- h-BN in P6$_{3}$/mmc, No. 194, V$_\text{B}$, at the measured lattice, charge -1, spin 1, about D3h symmetry, nucleus: B with 3 N at 1.44 to 1.45 Å, 2.81 Å from the atom with the most spin, mean of 3 alike: r2SCAN on HSE06 geometries (remark: in a test radical the isotropic part was over 25% off the all-electron value) isotropic ¹¹B hyperfine coupling a -1.24 MHz, axial ¹¹B hyperfine coupling b (A∥ = a + 2b) 0.53 MHz
- zinc blende Si$_{0.5}$Ge$_{0.5}$, (V$_\text{Si}$ + B$_\text{Si}$) complex, an ordered alloy, charge 0, spin 1/2, about Cs symmetry, nucleus: B with 4 Ge at 2.07 to 2.18 Å, part of the defect, 6.01 Å from the atom with the most spin: DFT-HSE06 (remark: in a test radical the isotropic part was over 25% off the all-electron value) isotropic ¹¹B hyperfine coupling a 0.90 MHz, axial ¹¹B hyperfine coupling b (A∥ = a + 2b) 0.50 MHz
- β-Si$_{3}$N$_{4}$, (B$_\text{Si}$ + B$_\text{Si}$) complex, charge -1, spin 1/2, about Cs symmetry, nucleus: B with 4 N at 1.56 to 1.73 Å, part of the defect, 1.73 Å from the atom with the most spin: r2SCAN on HSE06 geometries (remark: in a test radical the isotropic part was over 25% off the all-electron value) isotropic ¹¹B hyperfine coupling a -19.1 MHz, axial ¹¹B hyperfine coupling b (A∥ = a + 2b) 1.62 MHz
- alpha-quartz SiO2 in P3221, B on Si's site next to N on O's site, charge +1, spin 1/2, about C1 symmetry, nucleus: B with 2 O at 1.32 to 1.33 Å and 1 N at 1.54 Å, part of the defect, 1.54 Å from the atom with the most spin: r2SCAN on HSE06 geometries (remark: in a test radical the isotropic part was over 25% off the all-electron value) isotropic ¹¹B hyperfine coupling a -23.4 MHz, axial ¹¹B hyperfine coupling b (A∥ = a + 2b) 2.61 MHz
- 4H-SiC, (O$_\text{C}$ + B$_\text{Si}$) complex, 4H polytype, charge 0, spin 1/2, on the hexagonal site of C and the quasi-cubic site of Si, about Cs symmetry, nucleus: B with 3 C at 1.65 Å, part of the defect and with the most spin: DD-PBE0 on HSE06 geometries isotropic ¹¹B hyperfine coupling a 31.3 MHz, axial ¹¹B hyperfine coupling b (A∥ = a + 2b) 16.6 MHz, quadrupole coupling eQVzz/h of ¹¹B 2.51 MHz, net spin on the atom (in its Voronoi cell) 0.252 electrons
- AlN, (V$_\text{Al}$ + B$_\text{Al}$) complex, charge 0, spin 3/2, about C1 symmetry, nucleus: B with 4 N at 1.59 to 1.67 Å, part of the defect, 1.59 Å from the atom with the most spin: DFT-HSE06 (remark: in a test radical the isotropic part was over 25% off the all-electron value) isotropic ¹¹B hyperfine coupling a -7.66 MHz, axial ¹¹B hyperfine coupling b (A∥ = a + 2b) 0.89 MHz
- Si, (Cr$_\text{i}$ + B$_\text{Si}$) complex, charge +1, spin 2, about Cs symmetry, nucleus: B with 4 Si at 2.09 to 2.19 Å and 1 Cr at 2.23 Å, part of the defect, 2.23 Å from the atom with the most spin: DFT-HSE06 (remark: in a test radical the isotropic part was over 25% off the all-electron value) isotropic ¹¹B hyperfine coupling a -9.59 MHz, axial ¹¹B hyperfine coupling b (A∥ = a + 2b) -1.53 MHz
- GaN, (B$_\text{Ga}$ + B$_\text{Ga}$) complex, charge +1, spin 1/2, about C1 symmetry, nucleus: B with 4 N at 1.60 to 1.66 Å, part of the defect, 1.6 Å from the atom with the most spin: PBEsol on HSE06 geometries isotropic ¹¹B hyperfine coupling a -16.9 MHz, axial ¹¹B hyperfine coupling b (A∥ = a + 2b) 2.17 MHz, quadrupole coupling eQVzz/h of ¹¹B -0.28 MHz, net spin on the atom (in its Voronoi cell) -0.006 electrons
- diamond-cubic Ge in Fd-3m, B on Ge's site next to a vacancy of Ge, at the measured lattice, charge 0, spin 1/2, about Cs symmetry, nucleus: B with 3 Ge at 2.08 Å, part of the defect, 4.39 Å from the atom with the most spin: PBEsol on HSE06 geometries (remark: sensitive to the k-mesh) isotropic ¹¹B hyperfine coupling a 4.53 MHz, axial ¹¹B hyperfine coupling b (A∥ = a + 2b) 1.10 MHz, quadrupole coupling eQVzz/h of ¹¹B 2.74 MHz, net spin on the atom (in its Voronoi cell) 0.021 electrons